Task: estimate the r2SCAN result for a (100)-oriented film of SrZn2Al2 (about 8 Å thick (on the ordered crystal's own axes)).
Answer: work function 3.7 eV

Q: What does vdW-DF-cx give for the Au8Zn2Sn (100) surface (space group C2/m) (14.1 Å film)?
A: The work function is 5.0 eV.